When aqueous [Mn(H2PO4)(H2O)5]⁺ (octahedral, sextet, ligand bound by 1 phosphoryl O, protonated at phosphoryl O ×2; ligand, in any protonation state: phosphate) is calculated with ωB97M-V/SMD//B3LYP-D4 with no outer waters, the Wiberg bond order from Mn to the ligand's phosphoryl O is 0.20, the lowest Wiberg bond order from Mn to water is 0.14 and the highest Wiberg bond order from Mn to water is 0.15.